First-principles data

* gas-phase dissociation Mo(MeCp)(CO) → Mo(MeCp) + CO: B2GP-PLYP-D3(BJ)//ωB97X-D3(BJ) (remark: not checked against measurements; a ground state's spin is unsure; spin-contaminated) bond dissociation energy (BDE) at 0 K 2.62 eV
* the gas-phase dissociation IrO2F2 → IrO2F + F: r2SCAN-D4//ωB97X-D3(BJ) (remark: not checked against measurements) bond dissociation energy (BDE) at 0 K 2.54 eV
* the gas-phase dissociation SbH2(NHMe) → SbH(NHMe) + H: ωB97M-V//ωB97X-D3(BJ) (remark: not checked against measurements) bond dissociation energy (BDE) at 0 K 2.68 eV
* gas-phase dissociation SnEt2Cl2 → SnEtCl2 + C2H5: PBE0-D3(BJ)//ωB97X-D3(BJ) (remark: not checked against measurements) bond dissociation energy (BDE) at 0 K 2.57 eV
* fragmentation of HfBr into hafnium and bromine atoms in the vapor phase: B2GP-PLYP-D3(BJ)//ωB97X-D3(BJ) (remark: not checked against measurements; includes a large, rough spin-orbit shift; spin-contaminated; an atom's spin-orbit lowering may be too small) bond dissociation energy (BDE) at 0 K 4.40 eV
* removal of OH from gaseous SiOF(OH) to leave SiOF: r2SCAN-D4//ωB97X-D3(BJ) (remark: not checked against measurements) bond dissociation energy (BDE) at 0 K 5.11 eV
* the gas-phase dissociation ZrOBr2 → ZrBr2 + O: PBE0-D3(BJ)//ωB97X-D3(BJ) (remark: not checked against measurements) bond dissociation energy (BDE) at 0 K 7.39 eV
* gas-phase dissociation Nb(OMe)2 → Nb(OMe) + OCH3: CCSD(T)//ωB97X-D3(BJ) (remark: not checked against measurements) bond dissociation energy (BDE) at 0 K 5.39 eV